monoclinic LiSc (space group C2/m); optB86b-vdW (remark: doubtful: it includes the strain energy of another functional's geometry); energy of mixing from Sc and Li in the P63/mmc structure 219.6 meV/atom